Calculated properties

With r2SCAN, we obtain for the point defect N_i in Hf2Ti3N4 [No. 164] a single-atom nitrogen binding energy in the host of 2.92 eV, an effective volume of one added nitrogen atom of 1.9 Å³ and a change in total cell magnetisation on addition of one nitrogen atom of 0.00 μB. With r2SCAN, we obtain for Ti5TaN6 [No. 12] a shear modulus of elasticity of 194 GPa and a modulus of elasticity in tension of 481 GPa. With r2SCAN+rVV10, we obtain for LiCuInGaTe4 [No. 82] a crystal density of 5.38 g cm⁻³, a decomposition energy (negative if stable) of 11 meV atom⁻¹ and a cohesive energy per atom of 3.20 eV per atom. Calculations on TiMnGe2 [Pbam] with r2SCAN yield a calculated band-gap energy of 0.00 eV.